Calculated properties

[r2SCAN] Fe2AlB2 MAB phase, uud state (remark: doubtful): ΔE vs. the FM-start solution = 137.4 meV per Fe atom
[r2SCAN] L12 Fe3Ga, uud state (remark: doubtful): ΔE vs. the FM-start solution = 347.6 meV per Fe atom
[rMS-RPBEl] Fe3In in P63/mmc, uud state (remark: doubtful): ΔE vs. the FM-start solution = 258.4 meV per Fe atom
[HSE06] Sr3Fe3Si2NbO14 in P321, uud state: ΔE vs. the FM-start solution = -22.22 meV per Fe atom